Ga3AlSbAs3 (Amm2) by DFT-PBEsol => mixing energy relative to Ga3AlSb4 and Ga3AlAs4 in the Amm2 structure 34.96 meV per atom